PET-OMAD-S (machine-learned potential) gives In3PS3 in Cm an atomic volume of 26.4 A^3/atom.

PBEsol predicts that Al3As2Sb in I-4m2 (+0.75% biaxial strain in the (110) plane) has an atomic volume of 25.0 A^3/atom.

PET-OMat-S (machine-learned potential) gives YScGa2N4 in P4/mmm a shear modulus (VRH average) of 119.0 GPa, a Hill-averaged Young's modulus of 288.5 GPa, a stiffness matrix element C11 of 308.6 GPa, a stiffness matrix element C12 of 93.75 GPa, a stiffness matrix element C13 of 101.4 GPa and a stiffness matrix element C33 of 291.1 GPa.

PBEsol gives Sr₂MgSb₂ in Cmc2₁ an atomic volume of 33.0 A^3/atom.

PBEsol gives RhAsSe in P2₁3 ((111)-plane biaxial strain: -0.75%) an atomic volume of 17.1 A^3/atom.

r²SCAN+rVV10 gives Ti₂ZnIn in P4/mmm a ΔHf of -0.25 eV per atom.

vdW-DF-cx gives PbTiF₆ in Fm3̄m (at the lattice parameters of CaTiF₆) a minimum optical phonon frequency ω_min at the Γ point (imaginary modes negative) of -146.9 cm-1.

PBEsol predicts that MgBeZn2Te4 in R3m (-1.6% biaxial strain in the (10-10) plane) has an atomic volume of 27.2 A^3/atom.

r2SCAN gives Ba₄Ag₃AuSb₄ in C2 a ΔHf of -0.92 eV per atom.

PBEsol gives L21 VNi₂Al an atomic volume of 11.8 A^3/atom.

PBEsol predicts that Ag2GeTe3 in Imm2 (on the lattice of Ag2SiTe3) has a computed band gap of 0.00 eV. In experiments on unstrained Ag2GeTe3 (phase not stated), the band gap is 0.25 eV (electrical).

r2SCAN predicts that RbZnGaBr₆ in P312 (at the lattice parameters of RbZnInBr₆) has an average nearest-neighbor distance of 2.686 Å and an average distance from the Ga site to its 6 nearest neighbors of 2.572 Å.

r2SCAN predicts that ordered Al₀.₂₅In₀.₇₅P in P4̄3m (ε_[111] = -3%, uniaxial) has a static relative permittivity of 11.6.

PBEsol gives ordered Mo₀.₅W₁.₅Ta in Amm2 a B0 of 279 GPa.

vdW-DF-C09 gives LuHBr₂ in P6₃/mmc a me* of 0.77 m_0.

r2SCAN gives Li₂SnGeSe₃S in Cm (remark: doubtful: the cell and its end members may not have kept one structure) a mixing enthalpy with respect to Cm Li₂SnGeS₄ and Cm Li₂SnGeSe₄ of -0.661 meV atom⁻¹.